Computed values

DFT (r2SCAN) run on RhBe3 (P-3m1) finished: logarithmic average phonon frequency ω_log in r2SCAN = 24.5 meV, London penetration depth λL in the clean limit = 40 nm, coherence length ξ of the defect-free superconductor calculated with the r2SCAN functional = 308 nm, r2SCAN superconducting gap anisotropy on the Fermi surface = 47 %, electron–phonon coupling constant times mean square phonon energy in r2SCAN = 781 meV²
DFT (r2SCAN) run on Li2PtH3 (Immm) finished: logarithmic average phonon frequency ω_log in r2SCAN = 38.9 meV, London magnetic penetration depth of the defect-free crystal from r2SCAN = 39 nm, coherence length ξ of the defect-free superconductor calculated with the r2SCAN functional = 8770 nm, electron–phonon coupling constant times mean square phonon energy in r2SCAN = 2205 meV², Bc(0 K) = 1 mT
DFT (r2SCAN) run on BaIr2BP (P4/nmm) finished: logarithmic average phonon frequency ω_log in r2SCAN = 18.0 meV, London magnetic penetration depth of the defect-free crystal from r2SCAN = 75 nm, coherence length ξ of the defect-free superconductor calculated with the r2SCAN functional = 98 nm, r2SCAN superconducting gap anisotropy on the Fermi surface = 46 %, electron–phonon coupling constant times mean square phonon energy in r2SCAN = 463 meV²
DFT (r2SCAN) run on Cu2TlGa5 (P4/nmm) finished: logarithmic average phonon frequency ω_log in r2SCAN = 8.2 meV, London magnetic penetration depth of the defect-free crystal from r2SCAN = 40 nm, coherence length ξ of the defect-free superconductor calculated with the r2SCAN functional = 303 nm, r2SCAN superconducting gap anisotropy on the Fermi surface = 47 %, electron–phonon coupling constant times mean square phonon energy in r2SCAN = 109 meV²
DFT (r2SCAN) run on Mg2IrH3 (P4/mmm) finished: logarithmic average phonon frequency ω_log in r2SCAN = 29.9 meV, electron–phonon coupling constant times mean square phonon energy in r2SCAN = 684 meV²
DFT (r2SCAN) run on TiNbRu2 (Fm-3m) finished: logarithmic average phonon frequency ω_log in r2SCAN = 16.6 meV, London magnetic penetration depth of the defect-free crystal from r2SCAN = 63 nm, coherence length ξ of the defect-free superconductor calculated with the r2SCAN functional = 12 nm, r2SCAN superconducting gap anisotropy on the Fermi surface = 29 %, electron–phonon coupling constant times mean square phonon energy in r2SCAN = 416 meV²
DFT (r2SCAN) run on rock-salt SnAs (Fm-3m) finished: logarithmic average phonon frequency ω_log in r2SCAN = 13.6 meV, London magnetic penetration depth of the defect-free crystal from r2SCAN = 28 nm, coherence length ξ of the defect-free superconductor calculated with the r2SCAN functional = 832 nm, r2SCAN superconducting gap anisotropy on the Fermi surface = 27 %, electron–phonon coupling constant times mean square phonon energy in r2SCAN = 115 meV²
DFT (r2SCAN) run on Li3Hg3Nb2O4 (P-3m1) finished: logarithmic average phonon frequency ω_log in r2SCAN = 4.6 meV, London magnetic penetration depth of the defect-free crystal from r2SCAN = 55 nm, coherence length ξ of the defect-free superconductor calculated with the r2SCAN functional = 3736 nm, λ⟨ω²⟩ = 55 meV²